DFT results

r2SCAN predicts that ordered Ta0.5Nb0.5O2 (P2_1, #4) has a bulk elastic modulus of 242 GPa.
r2SCAN gives ordered LaSe1.75S0.25 (P1, #1) a bulk elastic modulus of 66 GPa.
r2SCAN gives Sr2Ni3Si2 (Pmma) a bulk elastic modulus of 76 GPa.
r2SCAN predicts that Sr2Cd6In (P-3m1, #164) has a bulk elastic modulus of 42 GPa.
r²SCAN+rVV10 gives Ba3SbBO3 (P6_3/mmc, #194) a bulk elastic modulus of 50 GPa.
r2SCAN predicts that Y3InN2 (P6_3/mmc, #194) has a bulk elastic modulus of 107 GPa.
r²SCAN+rVV10 gives HfAsTe (Immm) a bulk elastic modulus of 93 GPa.
r2SCAN gives SrPtSn (Pnma) a bulk elastic modulus of 77 GPa.